Computed values

DFT-r2SCAN run on cerium palladium antimonide (CePdSb) (P63/mmc, #194) finished: density ρ = 8.20 g/cm^3, energy above the convex hull of competing phases = -84 meV/atom, atomisation energy per atom = 4.73 eV/atom
r2SCAN+U run on orthorhombic Al2Mo3O12 finished: density ρ = 3.42 g/cm^3, energy above the convex hull of competing phases = -25 meV/atom
r2SCAN+U run on gallium chromium oxide (Ga4Cr2O9) (P-3c1, #165) finished: density ρ = 6.02 g/cm^3
r2SCAN+rVV10 run on magnesium antimonide (Mg3Sb2) (P-3m1, #164) finished: density ρ = 4.05 g/cm^3, energy above the convex hull of competing phases = 7 meV/atom, atomisation energy per atom = 2.69 eV/atom [measured: density 4.088 g/cm³ (α)]